Calculated properties

Formula; Symmetry; Case; Theory; Remark; Result
SnF4 (001); -; ligand transfer F* + SiCl4 → Cl* + SiFCl3, which hands Cl to a top Sn atom (originally bonded to 6 F), surface area of 1.65 nm² per cell; transition-state theory on ωB97M-V//r2SCAN+rVV10; r2SCAN+rVV10 missed its lab check on barriers; "log10 of the rate of crossing the barrier in s⁻¹ (from the gas at 1 Torr, per free site, 150 °C) -8.6; log10 of the rate of crossing the barrier in s⁻¹ (from the gas at 1 Torr, per free site, 250 °C) -6.8; log10 of the rate of crossing the barrier in s⁻¹ (from the gas at 1 Torr, per free site, 350 °C) -5.6; log10 of the rate constant of crossing the barrier in s⁻¹ (from the adsorbed state, 150 °C) -0.9; log10 of the rate constant of crossing the barrier in s⁻¹ (from the adsorbed state, 250 °C) 1.5; log10 of the rate constant of crossing the barrier in s⁻¹ (from the adsorbed state, 350 °C) 3.1"
interface between SiO2 and Si(001); -; Si dangling bond (backed by three Si, a model of the Pb1 centre) with added H near the interface, 0.7 Å on the silicon side of interface no. 2; DFT-HSE06; "one site in one model; shallow levels aren't counted; a lower structure may be missing"; stable charge across the gap of Si 0.00 e
cation-codoped polar orthorhombic ZrO2 containing Ga (6.25% of cation sites) and Nb (6.25% of cation sites); -; cell and ions relaxed to zero stress, single Zr28Ga2Nb2O64 SQS cell, single-domain state, 1 along the long axis, 3 along P measured from the fluorite phase; r2SCAN+rVV10; not checked against measurements; "piezoelectric constant d33 -2.4 pm/V; piezoelectric constant d31 -5.8 pm/V; piezoelectric constant d32 -3.5 pm/V; piezoelectric constant d15 -4.8 pm/V; piezoelectric constant d24 11.5 pm/V; piezoelectric constant d33,f of a clamped film (along c) -5.00 pm/V"
MoO2Cl2 adsorbed on bare TiN(111), ending in Ti; -; coverage 1.08 per nm², intact; r2SCAN+rVV10; "this method missed its lab check; partly dissociated, with a bond stretched by over 18%; the slab's magnetism is unchecked; the slab's magnetism is probably much exaggerated; at best metastable, as a reacted form is lower in r2SCAN+rVV10"; adsorption energy (negative if bound) -7.99 eV
one excess Au atom in hydrogenated a-Si with 10% H; -; -1 charge state, Fermi level at the middle of the gap, averaged over supercells using the most stable site in each; DFT-r2SCAN; "not checked against measurements; a learned potential made the glass"; "solution energy (against bulk Au) -0.50 eV; solution energy (against a free Au atom) -3.93 eV"
*Mo(NH3)(OH) → *Mo(NH3) + *OH on β-Mo2N(001) (Mo/N-terminated); -; -; RPBE//rev-vdW-DF2; this method puts whole depositions too far uphill; reaction energy (each species adsorbed separately) 0.51 eV
gas-phase reaction SiMe3(NMe2) + HF → SiMe3F + HNMe2; -; -; CCSD(T)//PBE0-D3(BJ); "not checked against measurements; the barrier from the reactants' complex may be much higher"; activation enthalpy at 298 K (one step, from separated reactants) 17.1 kJ/mol
gas-phase dissociative ionization e⁻ + SnH2(NMe2)2 → SnH(NMe2)2⁺ + H + 2 e⁻; -; -; PBE0-D3(BJ)//ωB97X-D3(BJ); not checked against measurements; thermochemical threshold energy at 0 K 9.14 eV
interstitial H near the interface of pseudomorphic Al0.25Ga0.75N on GaN(0001); -; 2.7 Å into the GaN from interface 1, the Ga face, (0001), of GaN against Al0.25Ga0.75N, bonded to 1 Ga + 1 N at charge +1, bonded to 3 Ga at charge -1; HISS; "one site in one model; a metastable level in HSE06; the same calculation in HSE06 missed its lab check"; transition level above valence band of GaN (0/-1) 2.42 eV
I in place of one Mo atom 3.1 Å below the Si-terminated tetragonal MoSi2(112) surface; -; -; r2SCAN+rVV10 on rescaled rev-vdW-DF2 geometries; "the same calculation in rev-vdW-DF2 missed its lab check on pure metals; metastable, as a structure with a displaced host atom lies over 1 eV lower"; substitution energy (I taken from gaseous HI minus ½ H2, Mo returned to solid Mo) 7.49 eV
amorphous In-Ga-Zn-O (In:Ga:Zn = 1:1:2); -; "O atom (bonded to 1 In, 1 Ga and 2 Zn; 2.82 Å from the defect) at an O vacancy holding two H (charge 0; as two H on metals; the missing O was bonded to 2 In and 2 Zn; nearest metals Zn at 1.8 Å, In at 2.2 Å, In at 2.4 Å, Zn at 3.0 Å and Ga at 3.4 Å)"; HSE06 on r2SCAN geometries; "such values missed their lab check; a learned potential made the glass"; quadrupole coupling C_Q of ¹⁷O -3.24 MHz
unsupported (011) nanosheet comprising 4 cationic layers of orthorhombic Pca21-ZrO2; -; polar axis along c, 1×2 cell, 1 O²⁻ moved from the negative to the positive face per 76 Å² cell, face polarity as cut; HSE06 on r2SCAN+rVV10 geometries; "not checked against measurements; the film left that phase as it relaxed, and what it became depends on the search; rough, as the bare film leaves this phase"; energy change from the bare film (per pair of charges put on the faces, negative if favorable) 2.205 eV
Ti-Cu compound Ti2Cu; No. 139; r2SCAN-optimized geometry; LAK; -; "ballistic conductance per area (across the (001) plane) 0.318 ×10¹⁵ S/m²; ballistic conductance per area (across the (100) plane) 0.446 ×10¹⁵ S/m²; ballistic conductance per area (across the (110) plane) 0.465 ×10¹⁵ S/m²; ballistic conductance per area (across the (101) plane) 0.439 ×10¹⁵ S/m²; ballistic conductance per area (across the (111) plane) 0.462 ×10¹⁵ S/m²"
bare Pt(111) slab; -; bis(ethylbenzene)molybdenum adsorbed, A = 1.07 nm² per cell; optB88-vdW//r2SCAN+rVV10; "not checked against measurements; a structure isn't fully relaxed; crowded by its periodic images; its electronic state is in doubt; the adsorbed molecule has a nearly broken bond"; molecular adsorption energy (negative if bound) -2.89 eV
unimolecular decomposition of SnH2(C2H4)(g) to SnH(C2H4)(g) and H(g); -; -; CCSD(T)//ωB97X-D3(BJ); not checked against measurements; bond dissociation energy at 0 K 2.62 eV
ordered Hf0.5Zr0.5O2; No. 65; Ta in an interstitial position; DFT-r2SCAN; -; "distance from the Ta atom to its nearest neighbour, O (charge +5) 1.93 Å; distance from the Ta atom to its nearest neighbour, O (charge +3) 2.02 Å; distance from the Ta atom to its nearest neighbour, O (charge +2) 2.11 Å; distance from the Ta atom to its nearest neighbour, O (charge +1) 2.16 Å; distance from the Ta atom to its nearest neighbour, O (charge 0) 2.18 Å; distance from the Ta atom to its nearest neighbour, O (charge -1) 2.18 Å"